Computed values

the reaction SiN(C(CH3)(NCH(CH3)2))(CH(CH3)2)* → iPr-amd* + Si* on Ni/Si-terminated NiSi(010) (axes b < a < c) (iPr-amd: N,N'-diisopropylacetamidinate) was studied in rev-vdW-DF2 (remark: the surface itself rearranges), where its N-Si bond length in the transition state (breaking bond) equals 2.23 Å, its rigid-slab imaginary frequency at the first-order saddle point, given as a positive number equals 60 1/cm, its q_ads(TS), net Bader charge equals -0.40 e and its ZPE difference between transition state and initial state equals -0.03 eV.